Simulation summary

Si, point defect Scᵢ, charge +2, spin 1/2, about C3v symmetry, nucleus: Sc with 10 Si at 2.49 to 2.83 Å, part of the defect and with the most spin by HSE (remark: transition-metal guests' couplings missed their lab check; the orbital term is left out, and may be large) => isotropic component of the ⁴⁵Sc hyperfine interaction -21.9 MHz, (A∥ − a_iso)/2 for the ⁴⁵Sc nucleus 13.4 MHz
bixbyite In₂O₃ (Ia3̄, #206), point defect Sc_In, charge +1, spin 1/2, on the In site with 6 O at a mean 2.19 Å, about C1 symmetry, nucleus: Sc with 6 O at 2.06 to 2.21 Å, part of the defect, 2.19 Å from the atom with the most spin by DD-PBE0 on HSE06 geometries (remark: transition-metal guests' couplings missed their lab check) => isotropic component of the ⁴⁵Sc hyperfine interaction -16.4 MHz, (A∥ − a_iso)/2 for the ⁴⁵Sc nucleus -0.50 MHz